Computed values

Ta₂V₃Sn (No. 194) by r2SCAN → average net Bader charge per Ta atom 0.38 e, average net Bader charge per V atom 0.12 e, average net Bader charge per Sn atom -1.12 e